Simulation summary

We ran r2SCAN molecular dynamics on one impact of a neutral 5 eV F atom on bare (110) face of W (normal incidence, aimed 0.1 Å from the topmost W atom, impact parameters 0.10 Å to top-layer W and 1.48 Å to W lying 2.1 Å below the top, slab temperature 0 K, at maximum force on the projectile) (remark: the total energy wasn't well conserved; one trajectory, not a mean) and found that its kinetic energy of the projectile is 0.12 eV.